Simulation summary

compound	method	remark	result
Lu₃Si₅ on top of silicon(111), with Al segregated at the interface	r2SCAN meta-GGA	-	interfacial energy per unit area (γ_int) 0.32 J/m2
cubic tantalum carbide (100)/tetragonal scandium vanadate (110) interface	r2SCAN+rVV10	this method failed a lab check: work of separation	work of separation (WoS) 1.30 J/m2
interface of Si₀.₀₆₂₅Ge₀.₈₇₅Sn₀.₀₆₂₅ with germanium on Ge(001)	HSE06+SOC	-	conduction band offset (Ge relative to Si₀.₀₆₂₅Ge₀.₈₇₅Sn₀.₀₆₂₅) 0.008 eV; valence band offset (Si₀.₀₆₂₅Ge₀.₈₇₅Sn₀.₀₆₂₅ relative to Ge) 0.063 eV; theoretical Eg(Si₀.₀₆₂₅Ge₀.₈₇₅Sn₀.₀₆₂₅) 0.645 eV; theoretical Eg(Ge) 0.716 eV
cubic molybdenum(110)/monoclinic SrBiO₃(10-1) interface	r2SCAN+rVV10	this method failed a lab check: work of separation	work of separation (WoS) 3.53 J/m2